formula	symmetry	system	functional	remark	highest-frequency Γ mode without LO–TO splitting [cm⁻¹]	experimental value
BeSiP2	I-42d	-	PBEsol	without LO-TO splitting	606	-
monoclinic Br1 Ge1 I2 In1	Cm	-	r2SCAN	without LO-TO splitting	196	-
rhombohedral Al3 Ti2 Zn1	R-3m	-	PET-OMat-S (machine-learned potential)	without LO-TO splitting	520	-
BaIrSnO6	P312	-	r2SCAN	not the ground state; without LO-TO splitting	702	-
NbPt	P4/mmm	-	r2SCAN	without LO-TO splitting	189	-
SrCdH2O2F2	Pm	-	PBEsol	without LO-TO splitting	3362	-
trigonal Cd3 Mg3 Se5 Te1	P3m1	-2.4% uniaxial strain along [0001], other dimensions held	HSE06	without LO-TO splitting	317	-
Z-phase TaCrN	P4/nmm	-	HSE06	without LO-TO splitting	611	-
orthorhombic Ag1 La1	Cmcm	-	BEEF-vdW	without LO-TO splitting	118	-
rhombohedral As3 Se2	R-3m	-	r2SCAN	doubtful: it relaxed to a cell whose proportions differ from the given one's by over 8%; without LO-TO splitting	294	-
Ga3AlAs3Sb	R3m	-	GAM	without LO-TO splitting	313	-
monoclinic Ag2 Pb1 S2 Se2 Ti1	C2	-	r2SCAN	without LO-TO splitting	387	-
rhombohedral Au1 Ir3	R-3m	+1% biaxial strain in the (0001) plane	PBEsol	without LO-TO splitting	205	-
monoclinic zirconium trisulfide (ZrS3)	P21/m	-3% uniaxial strain along [010]	HSE06+D3(BJ)	without LO-TO splitting	554	unstrained ZrS3 (P21/m): highest zone-centre phonon 529 cm⁻¹ (298 K, Ag mode, Raman)
rhombohedral Cs1 K1 Se1	R-3m	-	PET-OMat-S (machine-learned potential)	without LO-TO splitting	125	-
rhombohedral Al1 As1 In4 Sb4	R3m	-	PET-MAD-S 1.6+D3(BJ) (machine-learned potential)	without LO-TO splitting	315	-
rhombohedral Al2 Co3 Mo3	R32	at 12 GPa	PET-OMat-S (machine-learned potential)	without LO-TO splitting	357	-
monoclinic Cl2 O1 Se1	P21/m	-	rVV10	without LO-TO splitting	907	-
Si2SnGe	Cc	-	PBEsol	without LO-TO splitting	480	-
CaHgZn2Te4	I-4	-	PBEsol	without LO-TO splitting	200	-
monoclinic arsenic selenide (As2Se3)	C2/m	-	r2SCAN+D3(BJ)	without LO-TO splitting	253	-
orthorhombic Ge1 O4 Ti1	P21212	-	PBEsol	without LO-TO splitting	775	-
tetragonal Ba1 Ga1 Pd1 Si2	I4mm	-	PET-OMAD-S (machine-learned potential)	without LO-TO splitting	285	-
Na2CdSe2	P3m1	-	PET-OMAD-S (machine-learned potential)	without LO-TO splitting	246	-